Calculated properties

| Formula | Space group | Method | V/N [Å³ per atom] |
|---|---|---|---|
| Bi6SnTe10 | R-3m | r²SCAN+rVV10 | 34.6 |
| MgFeSb | P4/nmm | r2SCAN meta-GGA | 19.4 |
| AuInSn | P-1 | r2SCAN meta-GGA | 23.8 |
| CaAs2I8 | P-1 | r²SCAN+rVV10 | 39.1 |
| MgIn5S8 | F-43m | r2SCAN meta-GGA | 23.2 |
| TlPuCl6 | R-3 | r²SCAN+U | 32.4 |
| Li4Sc3TaS8 | R-3m | r2SCAN meta-GGA | 17.4 |
| Na2LiHoCl6 | R3 | r²SCAN+rVV10 | 23.7 |
| Fr2KScF6 | Fm-3m | r2SCAN meta-GGA | 19.9 |
| Fe3Ni6Al | P21/m | r2SCAN meta-GGA | 11.2 |
| C7H6O4S | P21/c | r²SCAN+rVV10 | 10.1 |
| MgHfPt4Si2 | Amm2 | r2SCAN meta-GGA | 15.8 |